Computed values

Calculations on Pd<sub>4</sub>Zr<sub>3</sub>As<sub>4</sub> (Pm) with HSE06 + SOC yield an intrinsic Seebeck coefficient at 300 K of -3 μV K⁻¹, an intrinsic Seebeck coefficient at 600 K of -4 μV K⁻¹ and an intrinsic Seebeck coefficient at 900 K of -3 μV K⁻¹.
Calculations on p-type transport in LaF<sub>3</sub> (P6<sub>3</sub>/mmc) with r²SCAN + SOC yield a peak τ-scaled power factor σS²/τ at 300 K of 13 ×10¹⁰ W/(m K² s), a peak τ-scaled power factor σS²/τ at 600 K of 34 ×10¹⁰ W/(m K² s) and a peak τ-scaled power factor σS²/τ at 900 K of 49 ×10¹⁰ W/(m K² s).
With HSE06 + SOC, we obtain for HfPtSi (Pnma) an intrinsic Seebeck coefficient along the a axis at 300 K of 28 μV K⁻¹, an intrinsic Seebeck coefficient along the a axis at 600 K of 51 μV K⁻¹, an intrinsic Seebeck coefficient along the a axis at 900 K of 44 μV K⁻¹, a Seebeck coefficient S<sub>b</sub> of the undoped material at 300 K of -27 μV K⁻¹, a Seebeck coefficient S<sub>b</sub> of the undoped material at 600 K of -38 μV K⁻¹ and a Seebeck coefficient S<sub>b</sub> of the undoped material at 900 K of -39 μV K⁻¹.
With r²SCAN, we obtain for InBiLa<sub>2</sub>O<sub>7</sub> (Imma) an average on-site force constant of La of 178 N/m, an average on-site force constant of Bi of 461 N/m, an average on-site force constant of In of 238 N/m and an average on-site force constant of O of 155 N/m.
Calculations on TaTiO<sub>4</sub> (I4<sub>1</sub>md) with r²SCAN+U yield a heat capacity per unit mass at 300 K of 0.389 kJ/(kg K).
Calculations on Sc<sub>2</sub>TeSe (R3m) with r²SCAN yield a ΔH<sub>f</sub> of -1.6 eV atom⁻¹.
Calculations on MgB<sub>12</sub>C<sub>2</sub> (Imma) (evaluated at temperature T = 300 K) with r²SCAN yield a lattice component of thermal conductivity (κ<sub>l</sub>) of 39 W/m-K, a lattice thermal conductivity κ<sub>pure</sub> of isotopically pure material of 45 W/m-K, a polycrystalline lattice thermal conductivity (100 nm grain size) of 18 W/m-K, a lattice thermal diffusivity α<sub>L</sub> of 16 mm²/s, a volumetric heat capacity at constant volume of 2.48 MJ/(m³ K) and a mode-heat-capacity-weighted average anharmonic linewidth as a percentage of frequency of 0.31.
Calculations on InAl2F9 (P321) with r²SCAN yield a frequency of the most intense Raman mode of 186 cm-1, a percentage contribution of the strongest mode to the total integrated Raman intensity of 71, a Raman scattering efficiency of the most intense mode of 27 ×10⁻⁹ per cm per sr, a Raman efficiency summed over all modes of 38 ×10⁻⁹ per cm per sr and a directionally averaged high-frequency permittivity of 2.02.
With r²SCAN, we obtain for ScMgYS<sub>4</sub> (Imma) (evaluated at temperature T = 300 K) a percentage ratio of third-order to harmonic forces under classical thermal sampling of 19, a four-phonon percentage of the total scattering rate of heat-carrying phonons of 6 and a percent of lattice heat conduction due to interband phonon tunneling of 3.
With HSE06 + SOC, we obtain for electron carriers in Pt<sub>2</sub>Tl<sub>2</sub>O<sub>7</sub> (Fd-3m) a thermoelectric power (TEP) at 300 K with doping of 1e+18 per cubic centimetre of -390 μV K⁻¹, a thermoelectric power (TEP) at 300 K with doping of 1e+19 per cubic centimetre of -201 μV K⁻¹ and a thermoelectric power (TEP) at 300 K with doping of 1e+20 per cubic centimetre of -64 μV K⁻¹.
With r²SCAN, we obtain for RhLi<sub>3</sub>H<sub>4</sub> (Cmcm) (evaluated at temperature T = 300 K) an intragranular κ<sub>lat</sub> along the a axis (grain size 100 nm) of 2.5 W/m-K, a b-axis κ<sub>ph</sub> within one 100 nm crystallite of 3.1 W/m-K and a κ<sub>L</sub> ∥ c (within one 100 nm grain) of 2.8 W/m-K.
Calculations on TaLa<sub>2</sub>KO<sub>6</sub> (C2/m) (evaluated at temperature T = 600 K) with r²SCAN yield a lattice component of thermal conductivity (κ<sub>l</sub>) of 2.2 W/m-K, a lattice thermal conductivity κ<sub>pure</sub> of isotopically pure material of 2.2 W/m-K, a polycrystalline lattice thermal conductivity (100 nm grain size) of 1.8 W/m-K, a lattice thermal diffusivity α<sub>L</sub> of 0.88 mm²/s, a volumetric heat capacity at constant volume of 2.47 MJ/(m³ K) and a mode-heat-capacity-weighted average anharmonic linewidth as a percentage of frequency of 5.2.
With HSE06 + SOC, we obtain for p-type transport in GaInZnTeSe<sub>3</sub> (P1) a thermoelectric power (TEP) at 600 K with doping of 1e+18 per cubic centimetre of 571 μV K⁻¹, a thermoelectric power (TEP) at 600 K with doping of 1e+19 per cubic centimetre of 376 μV K⁻¹, a thermoelectric power (TEP) at 600 K with doping of 1e+20 per cubic centimetre of 205 μV K⁻¹ and a thermoelectric power (TEP) at 600 K with doping of 1e+21 per cubic centimetre of 94 μV K⁻¹.
Calculations on portlandite (CaO<sub>2</sub>H<sub>2</sub>) with r²SCAN+rVV10 yield a ΔH<sub>f</sub> of -2.1 eV atom⁻¹. As measured, it has a formation enthalpy of -986.59 kJ/mol (298 K).
With r²SCAN, we obtain for Zn<sub>5</sub>Te<sub>4</sub>S (Imm2) a refractive index for light polarized along the a axis of 2.735, a n<sub>b</sub> of 2.742 and a n (E ∥ c) of 2.726.
With r²SCAN, we obtain for ε-Tm<sub>2</sub>S<sub>3</sub> a nearest-neighbour Tm–S distance of 2.66 Å.